Calculated properties

## scandium aluminum nitride ScAlN₂ (I4₁/amd, #141), +1.5% biaxial strain in the (001) plane, other dimensions held
PBE0 results
computed band gap Eg: 2.8 eV

## scandium manganese gold carbide Sc₂MnAuC (P4/mmm, #123), at 4 GPa
MS-PBEl results
remark: not the ground state
magnetization M: 0.6 μ_B/atom